Simulation summary

* NH2/NH-terminated β-Si3N4(0001) with 6.0 NH2 nm⁻² and 6.0 NH nm⁻², surface N atom (bonded to H and Si, and to Hf of the adsorbate; accepting an H bond from N; 0.1 Å above the adsorbate-free surface's top heavy atom) beside the adsorbed product of the step N-Hf(NEtMe)3* + N2H4 → N-Hf(NEtMe)2(NHNH2)* + HNEtMe (earlier: Hf(NEtMe)4 binds at N-H and loses NEtMe as HNEtMe), adsorbed at an areal density of 0.67/nm²: HSE06 ΔSCF on r²SCAN+rVV10 geometries (remark: its lab check passed, but had no case like this; the product may have lower forms) N 1s XPS peak position on a binding-energy scale zeroed at the adsorbate-free surface's vacuum level and calibrated with one measured line 400.35 eV, N 1s relative binding energy (substrate line set to zero) -0.09 eV
* SiO2(101) (α-cristobalite, single SiOH: 4.9 nm⁻²), N atom (in C4H11N2, which has no bond to the surface; bonded to H and 2 C; donating an H bond to O; N-C 1.32 to 1.46 Å) of reacted N,N'-dimethylacetamidine (turned into C4H11N2 (with H from the slab, with no bond to the surface)), adsorbed at an areal density of 0.61/nm²: r²SCAN ΔSCF on r²SCAN+rVV10 geometries (remark: its lab check passed, but had no case like this; other products may be lower) N 1s XPS peak position on a binding-energy scale zeroed at the adsorbate-free surface's vacuum level and calibrated with one measured line 405.80 eV